First-principles data

| compound | space group | theory | E_form [eV atom⁻¹] |
|---|---|---|---|
| Sc2MgC4 | P2/m, #10 | r2SCAN | -0.21 |